Calculated properties

compound	space group	measured	method	result
As4O6	R3c, No. 161	As2O3 (phase not stated): formation enthalpy = -157 kcal/mol (298 K)	HSE06+D3	formation enthalpy -1.1 eV per atom
Gd2OsRu3	P63/mmc, No. 194	-	r2SCAN	calculated energy gap 0.0 eV
Cl4S	P-1, No. 2	-	r2SCAN, of the electrons alone	index of refraction (n) 1.923; birefringence 0.270
Cs3MnI5	I4/mcm	-	r2SCAN+U+rVV10	average volume per atom 46 Å3/atom